Calculated properties

Crystal & Space group & Functional & Remark & Result \\
\hline
K2RuBr6 & P21/c & r²SCAN & the magnetic order is undecided & maximum atomic magnetic moment μ_max 1.44 Bohr magnetons; magnetization 0.08 T; ferromagnetic stabilization energy relative to the lowest competing magnetic order 0.0 meV per magnetic atom \\
AgAl3Te5 & #9 & r²SCAN & - & atomic volume 31.6 A^3/atom \\
Cu6TaNbSe8 & #216 & HSE06 & - & calculated lowest direct bandgap 2.49 eV \\
KInBr2 & #62 & G0W0@r2SCAN, before the exciton & - & calculated G0W0 band gap without excitonic effects 4.12 eV \\
BiMgO2Cl & #38 & r2SCAN+rVV10 & - & density 5.91 g cm⁻³; atomization energy per atom 4.28 eV atom⁻¹ \\
LiGe2VO6 & #15 & r2SCAN+U & - & E_f -2.16 eV atom⁻¹ \\
LaGeBi & #63 & r²SCAN & - & atomic volume 28.8 A^3/atom \\
HfPdGe & P-62m & r²SCAN & - & E_f -0.82 eV atom⁻¹ \\
Eu2GaSi3 & #164 & r²SCAN & - & bulk elastic modulus 63 GPa \\
Rh3Pd3In2Si & #189 & r²SCAN & - & density 10.58 g cm⁻³; atomization energy per atom 4.72 eV atom⁻¹; electronic DOS g(E_F) 0.45 per eV per atom \\
Sc2Zr2NbGa3 & I4/m & PBE & - & magnetization M 0.00 Bohr magnetons per atom \\
Li2RuZn3 & #164 & r²SCAN & - & E_f -0.17 eV atom⁻¹ \\